Calculated properties

AlEuNaH₆ (F4̄3m, no. 216) was studied in r2SCAN, where its effective density of valence states at 300 K equals 7.8e+19 per cm³, its distance to the next valence band of its spin equals 0.18 eV and its distance to the valence top of the other spin equals 2.41 eV. Within r2SCAN, PdCrTi₂ (P4/mmm, no. 123) is found to have an interband ε2 (0.5 eV) of 53, an interband ε2 (0.75 eV) of 38, an interband ε2 (1 eV) of 35, an interband ε2 (1.25 eV) of 33, an interband ε2 (1.5 eV) of 29 and an interband ε2 (2 eV) of 20. Within r2SCAN, ordered Ba₀.₅Ca₀.₅Ga (Cmcm, no. 63) is found to have a resistivity times mean free path along worst axis of 168 ×10⁻¹⁶ Ω m². Within r2SCAN+rVV10, SnSbTe₃ (P2₁/m, no. 11) is found to have an elastic constant (C46) of 0.8 GPa. Within r2SCAN, MgPdZn2 (Pmmn) is found to have a width of hyperbolic range of 0.00 eV and a mean interband ε2 from 800 to 2500 nm of 34. Within r2SCAN, In₂Cu₅Ca (Immm, no. 71) is found to have a quadrupole coupling size (In) of 247 MHz and a highest NQR line (In) of 41.1 MHz. K₃NdP₂O₈ (P2₁/m, no. 11) was studied in r2SCAN, where its electron density of states mass equals 1.0 m_e, its effective density of conduction states at 300 K equals 2.5e+19 per cm³, its distance to the next conduction band equals 0.28 eV, its hole mass equals 11 m_e, its hole density of states mass equals 17 m_e and its effective density of valence states at 300 K equals 1.7e+21 per cm³. Within r2SCAN, Au₁₀Cu₂La (Fmmm, no. 69) is found to have a formation energy of -0.27 eV per atom.